Calculated properties

RPBE//r²SCAN+rVV10 predicts that the reaction Zr* + NH3(g) → Zr(NH3)* at a top Zr atom (originally bonded to 6 F; already out on the surface, 6.4 Å from its lattice site) on fluorinated monoclinic ZrO2(-111), with 18.0 F per nm² (in a rebuilt form of the surface, 1.33 nm² cell) (remark: not checked against measurements; includes a rearrangement of the surface; the surface has many rebuilt forms, and lower ones may exist; the surface is metastable, as it has a lower form) has a reaction energy of the ligand's uptake of 0.42 eV.

harmonic transition-state theory on RPBE//rev-vdW-DF2 predicts that the reaction Ru(acac)3* → Ru(CH3C(O)CC(CH3)O)(acac)2* + H* on Al-terminated RuAl(100) precovered with 4.3 C2H5 per nm² (1.61 nm² cell, acac: acetylacetonate) (remark: may be too fast, as any rise to the separated fragments isn't counted) has a log10 of the reaction probability per collision from the gas (300 °C, if the layer doesn't block it) of -65.3.

harmonic transition-state theory on optB88-vdW//rev-vdW-DF2 gives the reaction NbHCp2* → NbCp2* + H* on Si-terminated NbSi2(10-12) (remark: the same calculation in rev-vdW-DF2 missed its lab check on barriers; an adsorbate's ring lies on the surface, and has nearly left its metal; the surface itself rearranges; the barrier may be far too high, as the path may not begin at the reactant's lowest pose) a log10 of the backward rate constant in s⁻¹ (300 °C, per site at unit coverages) of 6.2.

r²SCAN+rVV10 gives the band of the Si-O stretch of OH bonded to Si (mixed with the bend of OH bonded to Si; motion of the slab's own bonds; the lower in wavenumber of 2 such; 2 modes per cell) at the reacting site before the step O-SiMe3* + SiH(NMe2)3 → O-SiH(NMe2)2* + SiMe3(NMe2) (earlier: SiMe3(NMe2) binds at O-H and loses NMe2 as HNMe2) on low-cristobalite SiO2(101) (single-silanol coverage: 4.9 nm⁻²) (1.6 nm² cell) (remark: such values missed their lab check in r2SCAN+rVV10) a harmonic wavenumber (intensity-weighted mean) of 902 cm-1 and a harmonic wavenumber with D in place of H of 852 cm-1.

r²SCAN on HSE06 geometries gives zinc incorporated on the silicon sublattice in 3C-SiC (space group No. 216) (3C polytype, charge +1, spin 3/2, about Td symmetry, nucleus: Zn with 4 C at 2.07 Å, part of the defect, 2.07 Å from the atom with the most spin) (remark: the isotropic part lacks core polarization) an isotropic ⁶⁷Zn hyperfine coupling a of -40.0 MHz and an axial ⁶⁷Zn hyperfine coupling b (A∥ = a + 2b) of 0.00 MHz.

HSE06 + one-dimensional multiphonon theory predicts that a magnesium–silicon defect pair (Mg_Si–Si_N) in beta-Si3N4 (space group No. 176) (on the N site with 3 Si neighbours at a mean 1.73 Å, net spin 1 μB at charge 0 and 0 μB at charge -1, in a metastable form at charge 0) (remark: it has rearranged away from the named sites; such values missed their lab check badly, and real capture can be far faster) has a direct multiphonon capture cross-section at 300 K (electron capture at charge 0) of 7.7e-21 cm², a direct multiphonon capture cross-section at 150 K (electron capture at charge 0) of 3.9e-21 cm², a direct multiphonon capture cross-section at 450 K (electron capture at charge 0) of 1.8e-20 cm², a direct multiphonon capture coefficient at 300 K (electron capture at charge 0) of 1.1e-13 cm³/s and an activation energy of the capture cross-section near 300 K (electron capture at charge 0) of 0.04 eV.

r²SCAN+rVV10 predicts that the ligand transfer O* + WOF4 → O-WOF3* + F*, which hands F to a top Hf atom (originally bonded to 6 O) on clean monoclinic HfO2(-111) surface (1.31 nm² cell) has a zero-point correction to the adsorption energy before reaction of 0.04 eV and a zero-point correction to the reaction energy (from the separated reactants to the product) of 0.05 eV.

HSE06-D3(BJ)//r²SCAN+rVV10 predicts that the etch step F(g) → F (on the site's own Si), with the surface's Si-Si parted (the first reaction of F• near the Si-Si dimer bond of (*Si)2(*SiF)SiF; biaxially strained by -2%) on (2×1) Si(100) with one fluorine atom chemisorbed on each atom of the surface dimers (1.14 nm² cell) (remark: this method missed its lab check on barriers; a barrierless path may exist; another bond may react more easily; its electronic state is in doubt; semilocal DFT tends to lower or remove radicals' barriers; the etchant has already bound at the start; the saddle may be that of another motion) has an activation barrier (from the start of the path) of 0.21 eV.

HSE06 gives Be on C's site next to a vacancy of C in C (space group Fd-3m) (charge -1, spin 1/2, about Cs symmetry, nucleus: Be with 3 C at 1.74 to 1.81 Å, part of the defect, 2.31 Å from the atom with the most spin) an isotropic ⁹Be hyperfine coupling a of 6.03 MHz, an axial ⁹Be hyperfine coupling b (A∥ = a + 2b) of -0.96 MHz, a quadrupole coupling eQVzz/h of ⁹Be of -0.65 MHz, a field-gradient asymmetry η of 0.87, a net spin on the atom (in its Voronoi cell) of -0.018 electrons and a net s spin on the atom (in its PAW sphere) of -0.005 electrons.

binary-encounter-Bethe (BEB) theory on G0W0 levels//ωB97X-D3(BJ) gives gaseous GeH2(iBu) (name: dihydrido(isobutyl)germanium) (remark: this method missed its lab check) a peak total electron-impact ionization cross section of 16.5 Å².

ωB97M-V/SMD//B3LYP-D4 gives the aqueous cleavage of the Si-Si bond of SiH(SiH3)(OH)-SiH3 (a cluster model of silicon) by HF with H3O⁺ (3 further explicit waters, etchant at 1 mol/L, its parts already together, an alternative to the lowest path found, associative path) (remark: this method missed its lab check) a Gibbs energy barrier at 25 °C (largest rise from the reactants or any minimum reached first) of 111.7 kJ/mol.

HSE06 ΔSCF on r²SCAN+rVV10 geometries predicts that a Si atom (bonded to 3 H and N; one of 2 alike) of intact adsorbed trisilylamine on hydroxylated anatase TiO2(001), with 4.7 terminal OH per nm² (coverage 0.78 per nm²) (remark: not checked against measurements; the real surface's full reconstruction is left out) has a core-level Si 2p3/2 binding-energy shift (relative to Si bonded to 3 H and N in gaseous SiH3(NSi2H6)) of -0.60 eV.